Simulation summary

HISS gives an O vacancy near the interface of amorphous HfO2 on one-layer WSe2 (1.5 Å into the amorphous HfO2 from interface 2, at a site bonded to 3 Hf) (remark: one site in one model; shallow levels aren't counted; a nearby site is lower; a lower state of another sort isn't counted; a lower structure may be missing) a charge state stable throughout the bandgap of single-layer WSe2 of 2 e.
r²SCAN+rVV10 predicts that a near-interface O dangling bond back-bonded to two Al for amorphous Al2O3 on monolayer WSe2 (1.3 Å into the amorphous Al2O3 from interface 1) (remark: one site in one model; shallow levels aren't counted; a metastable neutral radical may be missing) has a charge state stable throughout the bandgap of single-layer WSe2 of -1 e.